Within r²SCAN, Mo_Ru substitutional defect in amorphous Ru₅₀Ti₅₀ (averaged over sites) (remark: not checked against measurements; a learned potential made the glass; sites were chosen for an easy hop of the host's atom) is found to have a binding energy to a neighbouring Ru vacancy (positive if they attract) of -0.12 eV and a barrier to hop into a neighbouring Ru vacancy of 0.58 eV.